DFT results

Compound & Symmetry & System & Theory & Remark & Result \\
\hline
Li$_2$HfO$_3$ & #15 & Li-on-Hf antisite (Li$_{\mathrm{Hf}}$), in the growth regime where the defect forms most readily & r2SCAN with HSE06 band edges & - & formation energy in the -2 charge state with the Fermi level at the valence band maximum 6.44 eV; formation energy in the -3 charge state with the Fermi level at the valence band maximum 8.37 eV \\
perovskite YScO$_3$ & - & native Sc interstitial (Sc$_{\mathrm{i}}$), in the growth regime where the defect forms most readily & r2SCAN with HSE06 band edges & - & formation energy in the +1 charge state with the Fermi level at the valence band maximum 0.59 eV \\
ZnInGaO$_4$ & #160 & Hf-for-In substitution (Hf$_{\mathrm{In}}$), in the growth regime where the defect forms most readily & r2SCAN with HSE06 band edges & further charges may be stable & formation energy in the +1 charge state with the Fermi level at the valence band maximum -2.31 eV; formation energy in the 0 charge state with the Fermi level at the valence band maximum 0.67 eV \\
BaZn$_2$(AsO$_4$)$_2$ & #14 & Ba-on-Zn antisite (Ba$_{\mathrm{Zn}}$), Wyck. 4e, frac. coords 0.43 0.08 0.72, defect's lowest-energy growth limit & r2SCAN with HSE06 band edges & further charges may be stable & formation energy in the +1 charge state with the Fermi level at the valence band maximum 0.48 eV; formation energy in the 0 charge state with the Fermi level at the valence band maximum 1.65 eV \\
C20H14N2O8 & P-1 & F on O's site, site 2i at 0.01 0.84 0.11, in equilibrium with the phases into which the crystal would decompose & r2SCAN+rVV10 with HSE06 band edges & further charges may be stable & formation energy in the +1 charge state with the Fermi level at the valence band maximum -0.12 eV \\
SrCa$_2$Te$_3$ & #71 & native Sr interstitial (Sr$_{\mathrm{i}}$), in the growth regime where the defect forms most readily & r2SCAN+rVV10 with HSE06 band edges & further charges may be stable & formation energy in the +2 charge state with the Fermi level at the valence band maximum -0.79 eV; formation energy in the +1 charge state with the Fermi level at the valence band maximum 1.39 eV; formation energy in the 0 charge state with the Fermi level at the valence band maximum 3.68 eV \\
CaBr$_2$·6H$_2$O & #150 & Tm-for-Ca substitution (Tm$_{\mathrm{Ca}}$), in the growth regime where the defect forms most readily & r2SCAN+rVV10 with HSE06 band edges & - & formation energy in the -1 charge state with the Fermi level at the valence band maximum 5.79 eV \\
SrSc$_2$(SeO$_3$)$_4$ & #2 & Mn-for-Sc substitution (Mn$_{\mathrm{Sc}}$), Wyck. 1e, frac. coords 0.5 0.5 0, defect's lowest-energy growth limit & r2SCAN with HSE06 band edges & further charges may be stable & formation energy in the +4 charge state with the Fermi level at the valence band maximum -0.88 eV; formation energy in the 0 charge state with the Fermi level at the valence band maximum 0.17 eV \\